Calculated properties

When an ordered monolayer of the carboxylic acid C11H5F17O2 (R-COOH → RCOO* + ½ H2, R = 1H,1H,2H,2H-perfluorodecyl) on adsorbate-free Cu(100) surface (areal density 2.25 nm⁻², 1-molecule supercell) is calculated with rev-vdW-DF2 (remark: this kind of calculation missed its lab check; such tilts were far too large), the chain tilt θ$_{t}$ away from the perpendicular to the surface is 55 deg.
When an ordered monolayer of the phosphonic acid C6H6F9O3P (R-PO(OH)2 → RPO3H* + ½ H2, R = 1H,1H,2H,2H-perfluorohexyl) on bare W(110) (3.54 molecules per nm², 1 per cell) is calculated with rev-vdW-DF2 (remark: this kind of calculation missed its lab check; such tilts were far too large), the chain tilt θ$_{t}$ away from the perpendicular to the surface is 36 deg.
When an ordered monolayer of the amine C8H19N (R-NH2 → RNH2*, R = octyl) on bare (001) surface of the monoclinic polymorph of WO$_{3}$ (areal density 1.84 nm⁻², 1-molecule supercell) is calculated with rev-vdW-DF2 (remark: this kind of calculation missed its lab check; such tilts were far too large), the chain tilt θ$_{t}$ away from the perpendicular to the surface is 73 deg.